Within r2SCAN+rVV10, C6H4F8N2P4 (space group P-1) is found to have a hole effective mass mh* at 3° to the [1−10] axis of 2.5 m₀ and a hole effective mass mh* at 9° to the [11−1] axis of 23 m₀.

Within r2SCAN+rVV10, P2Se (space group P2_1/m, No. 11) is found to have a convex hull distance ΔE_hull of 38 meV atom⁻¹, an energy of cohesion of 3.28 eV per atom and a density ρ of 3.67 g/cm^3.

C12H12N2O2 (space group C2/c, No. 15) was studied in r2SCAN+rVV10, where its occupation n_2p per C atom equals 2.8, its DOS-weighted average of E − E_VBM over occupied C 2p states equals -5.13 eV, its occupation n_1s per H atom equals 0.7, its DOS-weighted average of E − E_VBM over occupied H 1s states equals -5.60 eV, its occupation n_2p per O atom equals 4.5 and its DOS-weighted average of E − E_VBM over occupied O 2p states equals -2.50 eV.

Ca2RhZn (space group P2_1/m, No. 11) was studied in DFT-r2SCAN, where its unscreened plasma frequency equals 3.54 eV, its Fermi velocity vF (rms) equals 5.62 ×10⁵ m/s, its product of resistivity and mean free path equals 23.6 ×10⁻¹⁶ Ω m², its minimum plasma frequency equals 2.63 eV, its plasma frequency along the direction where it is highest equals 4.19 eV and its ρλ along the most favorable axis equals 17.1 ×10⁻¹⁶ Ω m².

Within r2SCAN+U shifted to the HSE06 gap, LiCoInF6 (space group P4_2nm, No. 102) is found to have a static refractive index n(0) of 1.50, an electronic dielectric constant of 2.26, an index of refraction at 589 nm of 1.51, a long-wavelength Δn of 0.028, a birefringence (λ = 589 nm) of 0.029 and an Abbe number of 68.

Ti4NbNi4P4 (space group I4/m, No. 87) was studied in DFT-r2SCAN, where its imaginary part of the interband dielectric function at 0.5 eV equals 54, its imaginary part of the interband dielectric function at 0.75 eV equals 43, its imaginary part of the interband dielectric function at 1 eV equals 33, its imaginary part of the interband dielectric function at 1.25 eV equals 32, its imaginary part of the interband dielectric function at 1.5 eV equals 25 and its imaginary part of the interband dielectric function at 2 eV equals 18.

Ru-99 Moessbauer spectrometry of Ba4RuCuZn2 (space group P-6m2, No. 187) was studied in r2SCAN+rVV10, where its Ru IS vs. Ru metal equals -0.11 mm/s, its electric quadrupole interaction parameter eQV_zz for ruthenium equals 0.35 mm/s, its ruthenium electric field gradient (Vzz) equals 4.46 ×10²¹ V/m² and its electric field gradient asymmetry η at the ruthenium nucleus equals 0.00.

Eu2VSbO7 (space group Ima2, No. 46) was studied in DFT-r2SCAN, where its calculated fundamental gap including spin–orbit effects equals 0.00 eV.

Ba2MgAu2 (space group Ibam, No. 72) was studied in DFT-r2SCAN, where its Ba 5d partial density of states at the Fermi level per eV per Ba atom equals 0.72 and its Au 5d partial density of states at the Fermi level per eV per Au atom equals 0.027.

SrPdAg4 (space group F-43m, No. 216) was studied in DFT-r2SCAN, where its V/N equals 20.1 Å³/atom.

La4P3 (space group I-43d, No. 220) was studied in r2SCAN+rVV10, where its DOS(EF) equals 1.02 per eV per atom.

Hf3RuAl3Si2 (space group P-62m, No. 189) was studied in DFT-r2SCAN, where its bare intraband plasma frequency ħω_p equals 2.95 eV, its smallest principal value of unscreened ħω_p equals 2.88 eV, its lowest bulk plasmon energy equals 18.51 eV, its αs (opaque sample) equals 46 %, its luminous transmittance T_lum for a 10 nm thin film equals 21 % and its spectral width of the indefinite-permittivity range equals 0.00 eV.